Computed values

Within GGA-PBEsol, K3Li2I5 in No. 44 is found to have a lowest optical phonon frequency at Γ (imaginary shown as negative) of 30.51 cm^-1, a relative permittivity εr (electronic contribution, averaged over directions) of 3.092 and a directionally averaged long-wavelength refractive index of 1.758.
Within GFN1-xTB (tight binding), h-BN (sheared by +4.5% between the [0001] and [1-100] axes) is found to have a lowest optical phonon frequency at Γ (imaginary shown as negative) of 10.70 cm^-1.